First-principles data

When the (110) facet of Fr2NaAsBr6 (space group Fm-3m, cubic) (film thickness 7.8 Å) is calculated with r²SCAN, the IP is 6.30 eV.